Calculated properties

V5C2 in C2/c | r2SCAN | shear modulus 127 GPa | Young's modulus 329 GPa
Al4Ag4Sc3 in Immm | r2SCAN | shear modulus 54 GPa | Young's modulus 136 GPa